Simulation summary

When KAgS2 (P4/mbm, no. 127) is calculated with HSEsol, the calculated minimum direct band gap is 1.95 eV, the density is 3.63 g cm⁻³ and the energy relative to the most stable decomposition products is 165 meV per atom. We ran r²SCAN on NiRhHg4 (P4/mmm, no. 123) and found that its magnetization M is 0.0 μB per atom. When Hf2CuAl3 (R-3m, no. 166) is calculated with r²SCAN, the modulus of rigidity (G) is 97 GPa and the modulus of elasticity in tension is 234 GPa. We ran r²SCAN on TiNiAl (Cmcm, no. 63) and found that its volume per atom is 14 Å³/atom. When Au2InGa2 (P63/mmc, no. 194) is calculated with r²SCAN, the heat of formation is -0.3 eV per atom. We ran r²SCAN on PdCu3Au2 (P4/nmm, no. 129) and found that its magnetization M is 0.0 μB per atom. When CaMnFeGe2 (I-4m2, no. 119) is calculated with r²SCAN, the largest local moment is 3.49 μ_B, the saturation magnetization is 0.00 T, the Fermi-level spin polarization magnitude is 0.0 % and the ferromagnetic stabilization energy relative to the lowest competing magnetic order is -73 meV per magnetic atom. We ran HSE on Tl2HfF6 (C2/c) and found that its calculated bandgap is 4.7 eV. When Cs2MnPdF6 (Fm-3m, no. 225) is calculated with r²SCAN, the largest local moment is 4.29 μ_B and the saturation magnetization is 0.49 T. When NaAs2F7 (Imm2, no. 44) is calculated with r2SCAN+rVV10, the volume per atom is 13 Å³/atom. When MgZrNi (P4/mbm, no. 127) is calculated with r²SCAN, the volume per atom is 18 Å³/atom. When Cr3MnB2 (F222) is calculated with r²SCAN, the incompressibility is 237 GPa. We ran a learned potential, on a structure that the potential relaxed and DFT didn't on CsAgF4 (C2/m, no. 12) and found that its equilibrium volume V_0 from ML force field relaxation only (no DFT relaxation) is 21.39 Å³/atom, its energy of formation ΔE_f from a machine-learned interatomic potential at the geometry optimized with that potential rather than DFT is -1.720 eV per atom and its MLP-predicted formation energy with respect to competing phases for a structure relaxed by the MLP only, without DFT is 44 meV per atom. We ran r2SCAN+rVV10 on In(OH)3 (P1, no. 1) and found that its heat of formation is -1.4 eV per atom. Experimentally, In(OH)3 (Im-3) has a formation enthalpy of -895 kJ/mol (298 K). We ran the Bethe-Salpeter equation (on r2SCAN's bands) on NbTe2Br6 (P-1, no. 2) (gap: HSE06) and found that its energy of the first non-dark singlet exciton relative to the lowest singlet is 0.000 meV. When Ti2Ga2Al3Ge (P-4m2, no. 115) is calculated with r²SCAN, the incompressibility is 117 GPa.